transition-state theory on r²SCAN+rVV10 (no better than guessing on published processes) gives the initial uptake of RuO4 after the inhibitor trimethoxy(phenyl)silane (100 Pa; a full layer wherever it stays) on bare Cu(111) versus amorphous SiO2 with 4.1 OH per nm² (precursor at 10 Pa) (remark: this method missed its lab check on sticking probabilities; first steps on ideal surfaces, not a film's selectivity; one patch of a glass that a learned potential made; the limits are for a further step that takes 1 s or no time; the slab has a lower form; this approach missed its lab check on selectivity; uptake on Cu(111) may be too high) a lower limit of log10 of the uptake rate on Cu(111) over that on SiO2 (150 °C) of 11.3, a lower limit of log10 of the uptake rate on Cu(111) over that on SiO2 (250 °C) of 10.0, a lower limit of log10 of the uptake rate on Cu(111) over that on SiO2 (350 °C) of 9.1, a upper limit of log10 of the uptake rate on Cu(111) over that on SiO2 (150 °C) of 23.4, a upper limit of log10 of the uptake rate on Cu(111) over that on SiO2 (250 °C) of 22.0 and a upper limit of log10 of the uptake rate on Cu(111) over that on SiO2 (350 °C) of 21.1.